Simulation summary

compound	symmetry	system	functional	result
TbAuGe	P6_3mc	-	r²SCAN	density 11.32 g/cm3; energy above the convex hull of competing phases -102 meV/atom; total DOS at the Fermi energy 0.13 per eV per atom
Cu7Zn4S8	R3m	-	r²SCAN	density 4.98 g/cm3; energy above the convex hull of competing phases 33 meV/atom; crystal binding energy relative to isolated atoms 3.51 eV per atom; total DOS at the Fermi energy 0.21 per eV per atom
V2ZnGaN	P3m1	NM calculation	r²SCAN	density 6.79 g/cm3; crystal binding energy relative to isolated atoms 4.30 eV per atom; total DOS at the Fermi energy 0.664 per eV per atom
Nd3Sc4Mg13	P4mm	-	r²SCAN	density 3.11 g/cm3; energy above the convex hull of competing phases 25 meV/atom; total DOS at the Fermi energy 0.56 per eV per atom
Sm3Y2Pd2Sb	I-42m	-	r²SCAN	density 7.55 g/cm3; energy above the convex hull of competing phases 27 meV/atom; total DOS at the Fermi energy 0.73 per eV per atom
CaRuP	P4/nmm	-	r²SCAN	density 5.16 g/cm3; energy above the convex hull of competing phases 65 meV/atom; crystal binding energy relative to isolated atoms 4.84 eV per atom; total DOS at the Fermi energy 0.69 per eV per atom
CaPaGe3	Immm	-	r²SCAN	density 7.28 g/cm3; crystal binding energy relative to isolated atoms 4.58 eV per atom; total DOS at the Fermi energy 0.54 per eV per atom
Ca2H3Br	P-3m1	-	r²SCAN	density 3.01 g/cm3; energy above the convex hull of competing phases 14 meV/atom